gaseous MoO2Cl2(OMe2), name: dichloro(dimethyl ether)dioxomolybdenum
functional: ωB97M-V//ωB97X-D3(BJ)
contribution of molybdenum 4d atomic orbitals to the molecular orbital holding the excess electron in the dissociated anion: 60 %
contribution of chlorine 3p atomic orbitals to the molecular orbital holding the excess electron in the dissociated anion: 17 %
contribution of oxygen 2p atomic orbitals to the molecular orbital holding the excess electron in the dissociated anion: 17 %
portion of the attached electron's MO in the fragmented anion not spanned by the occupied free-atom shells: 5 %
r.m.s. radius of the captured electron's orbital in the anion after dissociation: 1.6 Å

gaseous MoCl5(NHtBu), name: (tert-butylamido)pentachloromolybdenum
functional: ωB97M-V//ωB97X-D3(BJ)
contribution of molybdenum 4d atomic orbitals to the molecular orbital holding the excess electron in the dissociated anion: 69 %
contribution of chlorine 3p atomic orbitals to the molecular orbital holding the excess electron in the dissociated anion: 28 %
r.m.s. radius of the captured electron's orbital in the anion after dissociation: 1.6 Å